At the vdW-DF3-opt1 level, a (110) slab of RhRuTi2 (space group Fm-3m) (slab thickness = 6.5 Å) shows a vacuum work function of 4.6 eV. According to PET-OMAD-S+D3(BJ) (machine-learned potential), Bi4SSe7 (space group Cm) has a highest Γ-point phonon frequency of the simulation cell of 265.7 1/cm and a ΔE_mix vs. C2/m BiSe2 and C2/m BiS2 of 2.692 meV/atom. At the r2SCAN+rVV10 level, a P_S center (site 1 of 3) in AlBeLa3S7 (space group P6_3) (on 1 of 28 sublattice sites) shows a substitution energy E_sub of 3.6 eV. At the HISS+SOC level, a (11-20) slab of BiMgO3 (space group R-3) (slab thickness = 11.1 Å) shows a theoretical band-gap energy of 2.8 eV. At the GGA-PBEsol level, a V_Zn⁰ center (next to 8 Ni and 4 Zn) in AuNi6Zn5 (space group P2/m) (24-atom host supercell, chemical potentials taken from the elemental phases) shows a defect formation energy of 2.3 eV. At the r²SCAN level, a (110)-oriented film of As4W5 (thickness: approx. 14 Å) shows a D(E) averaged from about 0.2 eV below to about 0.2 eV above EF of 0.513 states/eV per atom. At the SevenNet-0 (machine-learned potential) level, a (110) slab of NiRu2Sc3 (space group P4/mmm) (slab thickness = 4.5 Å) shows a specific surface energy of 1.3 J m-2. According to HISS, a two-dimensional (2D) nanosheet of In2SSe (space group Pmn2_1) (layer count 2) has a theoretical lowest direct bandgap of 2.409 eV. According to MACE-MPA-0+D3(BJ) (machine-learned potential), HSSeV (space group Pm) has a G_VRH of 23.80 GPa, a modulus of elasticity (Hill average) of 60.25 GPa, a highest Γ-point phonon frequency of the simulation cell of 1237 1/cm, a ΔE_mix vs. R3m VSe2H and R3m VS2H of 0.756 meV/atom and a Voigt-Reuss-Hill Poisson ratio ν_VRH of 0.266. At the HSE level, a V_Cd⁰ center (site 3 of 6) in Cd6Se3Te4Zn (space group P1) (28-atom host supercell, chemical potentials taken from the elemental phases) (remark: doubtful: it includes the strain energy of another functional's geometry) shows a defect formation energy of 4.0 eV. According to EAM (force field), AgAl6NiPt2 (space group P3m1) has an elastic stiffness c11 of 39.96 GPa, an elastic stiffness c12 of 105.4 GPa, an elastic stiffness c13 of 56.81 GPa, an elastic stiffness c33 of 132.8 GPa and an elastic stiffness c44 of -5.19 GPa. At the HSE level, a neutral H interstitial in Y2Pt2Pd4B (space group I4/mmm) (36-atom cell) shows a D(E) averaged from about 0.4 eV below to about 0.4 eV above EF of 0.307 states/eV per atom. At the HSE level, a (100) slab of AuBaIn2Si (space group I4mm) (slab thickness = 9.2 Å) shows a D(E) averaged from about 0.2 eV below to about 0.2 eV above EF of 0.586 states/eV per atom. At the HSE level, As2At3PSr6 (space group C2/m) shows a volume of 37 Å3/atom. At the LDA level, a (110) slab of NiY2Zn (space group Fm-3m) (slab thickness = 12.1 Å) shows a vacuum work function of 2.8 eV. According to SOGGA, a neutral Ir-on-Co antisite (next to 4 Fe and 8 Ir) in FeIr4Co3 (space group I4/mmm) (32-atom cell) has a D(E) averaged from about 0.4 eV below to about 0.4 eV above EF of 1.351 states/eV per atom, a degree of spin polarisation around EF of -4.40 %, a net spin magnetic moment per cell of 19.45 Bohr magnetons and a maximum local spin moment of 2.387 Bohr magnetons. At the GGA-PBEsol level, a V_Pd⁰ center in AlInNi2Pd2Ti2 (space group P-4m2) (periodic cell with 32 atoms) shows a D(E) averaged from about 0.4 eV below to about 0.4 eV above EF of 0.782 states/eV per atom. At the GGA-PBEsol level, the (001) surface of wolframite-type FeVO4 (space group P2/c) (4.8 Å film) (remark: not the ground state) shows a total magnetic moment per atom of 0.8 μB/atom. At the optB88-vdW level, the (11-20) surface of HgZn3Se4 (space group P3m1) (10.1 Å film) shows an ionization potential of 5.8 eV. According to GGA-PBEsol, FeIr2Pd (space group R-3m) has a D(E) averaged from about 0.2 eV below to about 0.2 eV above EF of 1.038 states/eV per atom, a mean Fermi velocity ⟨vF⟩ of 4.328 10⁵ m/s, a degree of spin polarisation around EF of 14.55 %, a G_VRH of 147.5 GPa, a modulus of elasticity (Hill average) of 376.9 GPa and an elastic stiffness c11 of 533.1 GPa. According to HSE, a (101) slab of FeTa5 (space group P4/mmm) (slab thickness = 12.1 Å) (remark: doubtful: it includes the strain energy of another functional's geometry) has a specific surface energy of 2.9 J m-2. At the MS-PBEl level, N substituting for O (3-fold site) in K3NaMo2O8 (space group P-3m1) (1 in 24) shows a net spin magnetic moment per cell of 1 Bohr magnetons and a maximum local spin moment of 0.523 Bohr magnetons. At the r²SCAN level, an I_Se center in Cd4SSeTe2 (space group Amm2) (on 1 of 4 sublattice sites) shows a length of lattice vector a of 4.506 Å, a b-axis length of 8.998 Å, a c lattice constant of 12.57 Å, a ⟨d⟩ from the doped site to its 4 NNs of 3.074 Å and a ΔV/V (per-atom volumes) of 2.868 %. At the SevenNet-l3i5 (machine-learned potential) level, a Ge_Ga center in Al3Ga2N5 (space group Imm2) (on 1 of 10 sublattice sites) shows a substitution energy E_sub of 1.0 eV. At the r²SCAN level, a neutral V-on-Si antisite (site 6 of 6) in V2Co3NiSi6 (space group R3m) (36-atom cell) shows a D(E) averaged from about 0.4 eV below to about 0.4 eV above EF of 0.491 states/eV per atom. At the HSE level, a (11-20) slab of cobalt (space group P6/mmm) (slab thickness = 9.7 Å) shows a vacuum work function of 4.6 eV. Experimentally, Co (phase not stated) has a work function of 5 eV (typical literature value). At the PET-OMAD-S+D3(BJ) (machine-learned potential) level, AsCs4MgP (space group R3m) shows a volume of 42 Å3/atom. At the GGA-PBEsol level, a Li_Ir center in IrSn (space group P-3m1) (on 1 of 18 sublattice sites) shows a D(E) averaged from about 0.4 eV below to about 0.4 eV above EF of 0.434 states/eV per atom. At the r²SCAN level, a (100) slab of Rh3Sn4 (space group C2/m) (slab thickness = 18.8 Å) shows a vacuum work function of 4.2 eV. According to r²SCAN, the (11-20) surface of MoAs (space group P-6m2) (8.3 Å film) has a specific surface energy of 2.0 J m-2. According to HSE, the (100) surface of Y4AsTe3 (space group I4/mmm) (6.0 Å film) (remark: doubtful) has a D(E) averaged from about 0.2 eV below to about 0.2 eV above EF of 0.402 states/eV per atom. According to r²SCAN, a (100) slab of La3N3Pd2Si2 (space group I4/mmm) (slab thickness = 7.7 Å) has a specific surface energy of 1.2 J m-2.